{"formula": "monoclinic Ti2MnNiSi2 (titanium manganese nickel silicide)", "sg": "P21/m", "xc": "r2SCAN+rVV10", "bulk modulus B [GPa]": 158}